Calculated properties

* intermetallic Rh2CuTi3 (space group Cmmm, no. 65): DFT (PBEsol) electronic DOS in a window of about ±0.2 eV centered on the Fermi energy 0.889 states/eV per atom, modulus of rigidity (Hill average) 41.88 GPa, isotropic Young's modulus in the Voigt–Reuss–Hill (VRH) scheme 116.9 GPa, ν_VRH 0.396, longitudinal acoustic velocity (polycrystalline average) 5.519 km/s, polycrystalline transverse sound velocity 2.289 km/s
* tungsten ruthenium silicide (WRu3Si4) (space group R3, no. 146), shear strain of +2.25% between the [11-20] and [1-100] directions: optB88-vdW electronic DOS in a window of about ±0.2 eV centered on the Fermi energy 0.582 states/eV per atom
* orthorhombic NiGe (space group Pnma): hybrid DFT (HSE06) electronic DOS in a window of about ±0.2 eV centered on the Fermi energy 0.188 states/eV per atom
* SrMgInZn (space group R3m): BEEF-vdW electronic DOS in a window of about ±0.2 eV centered on the Fermi energy 0.601 states/eV per atom, average band velocity magnitude at EF 5.199 10⁵ m/s